ZnGaSnAs3 (space group No. 44) by LDA -> E_f -0.14 eV per atom
LuOI (space group P4/nmm) by rVV10 -> bulk modulus B 41 GPa
Zn3Pt2Ga4 (space group No. 12) by GGA-PBEsol -> near-Fermi-level density of states (DOS, window half-width ≈ 0.2 eV) 0.271 states/eV per atom
CrRh3 (space group No. 221), +2.4% strain applied along the [111] axis by MN15-L (remark: doubtful) -> magnetic moment 0.53 μ_B/atom
ordered In0.5Al0.5P0.5Sb0.5 (space group No. 156) by GGA-PBEsol -> lowest Γ-point phonon frequency excluding acoustic modes (imaginary reported as negative) 46.59 cm-1
ZnY2SiN4 (space group No. 121) by SevenNet-0 (machine-learned potential) -> average volume per atom 14.7 A^3/atom
Ru4FeAl3 (space group No. 123) by PET-OMat-S (machine-learned potential) -> average volume per atom 13.3 A^3/atom
LiAgC2 (space group No. 187) by MACE-MPA-0 (machine-learned potential) -> bulk modulus B 63 GPa